Computed values

amorphous gallium zinc oxide with an atomic Ga:Zn ratio of 5:1, O atom (neighbours Ga at 1.83 Å (which has 4 O), Ga at 1.94 Å (4 O), Ga at 2.09 Å (5 O); 3.92 Å from the defect) at an O vacancy (charge +1; the missing O was bonded to 4 Ga; nearest metals Ga at 1.8 Å, Ga at 2.0 Å, Ga at 2.2 Å, Ga at 2.4 Å and Ga at 3.0 Å) by r2SCAN meta-GGA (remark: a learned potential made the glass; this form is never the stable one in HSE06) -> local s spin magnetization inside the PAW sphere 0.012 electrons, np↑ − np↓ within the atomic PAW sphere 0.047 electrons
the gas-phase dissociative electron attachment e⁻ + HfCp(NH2)2 → Hf(NH2)2 + Cp⁻ by CCSD(T)//ωB97X-D3(BJ) (remark: not checked against measurements; the spin-orbit correction may lower a closed shell slightly too much) -> 0 K thermochemical threshold energy 2.39 eV